PBE+D3(BJ) run on B₂NAs (Amm2) finished: calculated density = 3.614 g/cm^3, mean distance to the closest neighbouring atom = 1.582 angstrom, unit-cell edge length a = 2.909 angstrom, b = 6.719 angstrom, c = 5.197 angstrom, ⟨d_NN⟩ (As site, 3-fold coordination) = 1.901 angstrom
DFT (PBE) run on SnMgSSe (R3m) finished: calculated density = 4.557 g/cm^3, mean distance to the closest neighbouring atom = 2.771 angstrom, unit-cell edge length a = 4.004 angstrom, c = 20.00 angstrom, ⟨d_NN⟩ (Sn site, 6-fold coordination) = 2.976 angstrom